DFT (r2SCAN) run on zinc fluoride (ZnF₂) (space group Pbcn) finished: unit-cell edge length a = 4.673 Å, b-axis length = 5.660 Å, length of lattice vector c = 5.139 Å
rev-vdW-DF2 run on 1T-SnSe2 (space group P-3m1), under -1% of biaxial strain in the (0001) plane finished: unit-cell edge length a = 3.803 Å, length of lattice vector c = 6.158 Å; vs measured: unstrained SnSe2 (P-3m1): a = 3.81, c = 6.14 Å (single crystal)
DFT-PBEsol run on Ni₃Co₃Fe₂ (space group P4̄m2) finished: unit-cell edge length a = 3.503 Å, length of lattice vector c = 6.895 Å
DFT (r2SCAN) run on Au₆Cs₄S₅ (space group P31m), Ba atom occupying a Cs lattice site (15-fold site), dopant: Ba, 12.5% finished: unit-cell edge length a = 10.45 Å, length of lattice vector c = 5.153 Å, avg. dopant–NN distance (15 neighbors) = 3.934 Å, volume change per atom = -2.886 %
DFT-PBE run on Ge₂Si₃ (space group Imm2) finished: unit-cell edge length a = 3.942 Å, b-axis length = 3.944 Å, length of lattice vector c = 27.84 Å
PBE+D3(BJ) run on InGa3Se2S2 (space group P3m1) finished: unit-cell edge length a = 3.757 Å, length of lattice vector c = 15.80 Å
rev-vdW-DF2 run on WTaTe₄ (space group P6̄m2), Cr atom occupying a W lattice site, substitution level 1/4 (remark: doubtful) finished: unit-cell edge length a = 3.602 Å, length of lattice vector c = 13.87 Å, avg. dopant–NN distance (6 neighbors) = 2.676 Å, volume change per atom = -0.826 %
DFT-PBEsol run on AuCa₂N (space group P2₁/m), O atom occupying a N lattice site, substitution level 1/8 finished: unit-cell edge length a = 3.497 Å, b-axis length = 4.870 Å, length of lattice vector c = 9.088 Å, avg. dopant–NN distance (6 neighbors) = 2.426 Å, volume change per atom = -0.681 %